Hf<sub>5</sub>TaCo<sub>6</sub> in #71
functional: r2SCAN meta-GGA
volume per atom: 15.6 Å3/atom

Ti<sub>4</sub>TaCo in #65
functional: r2SCAN meta-GGA
volume per atom: 16.1 Å3/atom

Ca<sub>2</sub>YNi<sub>4</sub>Ga<sub>2</sub> in #12
functional: r2SCAN meta-GGA
volume per atom: 18.0 Å3/atom

HfCuGa<sub>5</sub> in #123
functional: r2SCAN meta-GGA
volume per atom: 16.5 Å3/atom